Within r2SCAN+rVV10 with HSE06 band edges, a Sn_Se center in Se8 Sn2 Zr3 (C2/m) (Wyckoff position 4i (0.11, 0, 0.4)) (remark: further charges may be stable) is found to have a trap level E_t − E_v (4+/3+) of 0.13 eV, a trap depth E_c − E_t (4+/3+) of 0.77 eV, a trap level E_t − E_v (3+/1+) of 0.39 eV, a trap depth E_c − E_t (3+/1+) of 0.51 eV, a trap level E_t − E_v (1+/0) of 0.47 eV and a donor ionization energy (1+/0) of 0.43 eV.

N on O's site in Sr7Hf(BO3)6 (R-3) (site 18f at 0.04 0.16 0.38) was studied in HSE06, where its trap level E_t − E_v (1+/0) equals 0.79 eV, its donor ionization energy (1+/0) equals 5.33 eV, its acceptor ionization energy (0/1-) equals 2.27 eV and its trap depth E_c − E_t (0/1-) equals 3.85 eV.

Within HSE06, Er on Cu's site in wurtz-stannite Cu2MgSiS4 (remark: 4f levels left out) is found to have a trap level E_t − E_v (2+/0) of 1.67 eV, a trap depth E_c − E_t (2+/0) of 1.39 eV, a trap level E_t − E_v (0/2-) of 2.57 eV and a trap depth E_c − E_t (0/2-) of 0.49 eV.

O vacancy in BaSr2O3 (Immm) (site 2d at 0.5 0 0.5) was studied in DD-RSH-CAM (remark: further charges may be stable), where its trap level E_t − E_v (2+/1+) equals 2.97 eV, its trap depth E_c − E_t (2+/1+) equals 2.42 eV, its trap level E_t − E_v (1+/0) equals 4.51 eV and its donor ionization energy (1+/0) equals 0.88 eV.

Within r2SCAN+rVV10 with HSE06 band edges, a F_S center in CsSCN (cesium thiocyanate) (Pnma) is found to have an acceptor ionization energy (0/1-) of 2.07 eV and a trap depth E_c − E_t (0/1-) of 3.38 eV.

Sr vacancy in Sr2V2O7 (C2/m) was studied in HSE06, where its trap level E_t − E_v (0/2-) equals 1.45 eV and its trap depth E_c − E_t (0/2-) equals 3.45 eV.

Within r2SCAN with HSE06 band edges, substitutional vanadium on the copper site in Al1 B1 Cu2 Se4 (I-4) (Wyckoff position 2a (0, 0, 0)) is found to have a trap level E_t − E_v (2+/1+) of 0.33 eV, a trap depth E_c − E_t (2+/1+) of 2.31 eV, a trap level E_t − E_v (1+/0) of 1.64 eV, a donor ionization energy (1+/0) of 1.00 eV, an acceptor ionization energy (0/1-) of 1.79 eV and a trap depth E_c − E_t (0/1-) of 0.84 eV.

Within r2SCAN with HSE06 band edges, a V_Ga center in AgGaS2 (silver thiogallate) (Pna2_1) (remark: further charges may be stable) is found to have a trap level E_t − E_v (2-/3-) of 1.75 eV and a trap depth E_c − E_t (2-/3-) of 0.63 eV.

Within r2SCAN+rVV10 with HSE06 band edges, Fe on In's site in chalcopyrite InAlAs2 (I-42d) is found to have an acceptor ionization energy (0/1-) of 0.93 eV and a trap depth E_c − E_t (0/1-) of 0.71 eV.

A Li_i center in Cu1 N2 P1 (I-42d) was studied in HSE06, where its trap level E_t − E_v (1+/0) equals 3.23 eV and its donor ionization energy (1+/0) equals 0.05 eV.

The (Zn_Ga + H_i) complex in zinc-blende gallium arsenide was studied in HSE06 (remark: at or just beyond a band edge in HSE06), where its trap level E_t − E_v (0/2-) equals 1.45 eV and its trap depth E_c − E_t (0/2-) equals -0.10 eV.

Within r2SCAN with HSE06 band edges, a H_i center in stannite-type copper magnesium tin sulfide is found to have a trap level E_t − E_v (1+/1-) of 1.14 eV and a trap depth E_c − E_t (1+/1-) of 0.34 eV.